Calculated properties

ZrTa4C5 (C2/m, no. 12), Ti-on-Ta substitution (Ti_{Ta}) (site 2 of 2), 1 of 12 replaced / DFT (PBE) (remark: doubtful: it includes the strain energy of another functional's geometry) / substitution energy: -0.8 eV
trigonal Se (P3121, no. 152), substitutional As impurity (As_{Se}), 1 of 27 replaced / PET-OMat-S+D3(BJ) (machine-learned potential) / substitution energy: 0.3 eV
Sc2InN3 (Immm, no. 71), C-on-N substitution (C_{N}) (site 1 of 2), 1 of 15 replaced / SevenNet-l3i5 (machine-learned potential) / substitution energy: 2.4 eV
Ga4Al2P3As3 (P3m1, no. 156), Si-on-P substitution (Si_{P}) (site 3 of 3), 1 of 9 replaced / PET-OMat-S (machine-learned potential) / substitution energy: 1.6 eV
defect chalcopyrite ZnGa2S4 (I-4, no. 82), Al-on-Zn substitution (Al_{Zn}), 1 of 5 replaced / DFT (PBEsol) / substitution energy: 0.9 eV
Ir7Pt (Cmmm), Ga substituting for Pt, 1 in 4 / DFT (PBEsol) / substitution energy: -0.7 eV
HfTi3C3N (R3m, no. 160), W-on-Ti substitution (W_{Ti}) (site 2 of 3), 1 of 12 replaced / MACE-MPA-0 (machine-learned potential) / substitution energy: 1.1 eV
η-MgZn2, Au-on-Mg substitution (Au_{Mg}), 1 of 12 replaced / DFT (PBE) (remark: doubtful: it includes the strain energy of another functional's geometry) / substitution energy: -0.2 eV
Nb2CSn MAX phase, Cl-on-C substitution (Cl_{C}), 1 of 8 replaced / r2SCAN meta-GGA / substitution energy: 3.5 eV
HfZr2TiN4 (P2/m, no. 10), W-on-Zr substitution (W_{Zr}) (site 2 of 2), 1 of 8 replaced / r2SCAN meta-GGA / substitution energy: 3.7 eV
PtInGa (F-43m, no. 216), Ni-on-Pt substitution (Ni_{Pt}), 1 of 8 replaced / DFT (PBEsol) / substitution energy: 0.9 eV
Ti3V2Si3 (P63/mcm, no. 193), Mn-on-vanadium substitution (Mn_{V}), 1 of 8 replaced / MS2 (remark: doubtful: it includes the strain energy of another functional's geometry) / substitution energy: 0.4 eV
Ti3Co3Ge2Si (P3, no. 143), Sb-on-Ge substitution (Sb_{Ge}) (next to 3 Co and 6 Ti), 1 of 6 replaced / r2SCAN meta-GGA / substitution energy: 0.9 eV
ZrSnSSe3 (P3m1, no. 156), Br-on-S substitution (Br_{S}), 1 of 4 replaced / rev-vdW-DF2 (remark: doubtful: it includes the strain energy of another functional's geometry) / substitution energy: 0.0 eV
Hf2TiCN2 (P3m1, no. 156), S-on-C substitution (S_{C}), 1 of 4 replaced / PET-OMat-S (machine-learned potential) / substitution energy: 0.5 eV
In2Ga2AlSb5 (R3m, no. 160), Cd-on-Al substitution (Cd_{Al}), 1 of 4 replaced / r2SCAN+D3(BJ)-ATM (remark: doubtful: it includes the strain energy of another functional's geometry) / substitution energy: 0.7 eV
Si5Ge3 (P-43m, no. 215), Ga-on-Si substitution (Ga_{Si}) (next to 3 Ge and 1 Si), 1 of 20 replaced / DFT-LDA (remark: doubtful) / substitution energy: 0.2 eV
hcp Tl, substitutional Sn impurity (Sn_{Tl}), 1 of 36 replaced / PBE+D3(BJ) (remark: doubtful: it includes the strain energy of another functional's geometry) / substitution energy: 0.0 eV
rutile MgF2 (P42/mnm), O substituting for F, under +1.5% of biaxial strain in the (001) plane, 1 in 16 / DFT (PBE) / substitution energy: 3.9 eV
YScGaN3 (P3m1, no. 156), Sn-on-Ga substitution (Sn_{Ga}), 1 of 4 replaced / MACE-MPA-0 (machine-learned potential) / substitution energy: 1.1 eV
InGaO3 (P63/mmc, no. 194), Ge-on-Ga substitution (Ge_{Ga}), 1 of 6 replaced / DFT (PBE) (remark: doubtful) / substitution energy: 1.5 eV
CaCuP (P63/mmc), Pb substituting for Cu, 1 in 8 / DFT-LDA (remark: doubtful: it includes the strain energy of another functional's geometry) / substitution energy: 2.5 eV
Mo2S3Se (P-3m1, no. 164), P-on-S substitution (P_{S}) (site 1 of 3), 1 of 18 replaced / PET-OMat-S+D3(BJ) (machine-learned potential) / substitution energy: 1.5 eV
WMoTe4 (P-6m2), Se substituting for Te (next to 3 Mo), 1 in 16 / SevenNet-l3i5 (machine-learned potential) (remark: doubtful: it includes the strain energy of another functional's geometry) / substitution energy: -0.4 eV